Calculated properties

Q: What does transition-state theory on ωB97M-V//r2SCAN+rVV10 give for the reaction [C4H9O3P]H* + Hf(NMe2)4 → [C4H9O3P]Hf(NMe2)3* + HNMe2 (Hf(NMe2)4 = tetrakis(dimethylamido)hafnium) at a full inhibitor layer of butylphosphonic acid (bound by BuPO3H2 + OH* → PC4H10O3* + H2O; 3.4 per nm²) on non-crystalline SiO2 with 4.1 surface OH groups per square nanometer (1.45 nm² cell, gas at 10 Pa) (remark: not checked against measurements; a chelated product may be lower; from a constrained structure, not a true saddle; one patch of a glass that a learned potential made; the slab has a lower form; the top may be a constrained point on the way into the layer; with estimated vibrations)?
A: The log₁₀ of the net reaction rate per surface site (s⁻¹) at 150 °C, side reactions ignored is 2.1, the log₁₀ of the net reaction rate per surface site (s⁻¹) at 250 °C, side reactions ignored is 0.7 and the log₁₀ of the net reaction rate per surface site (s⁻¹) at 350 °C, side reactions ignored is -0.2.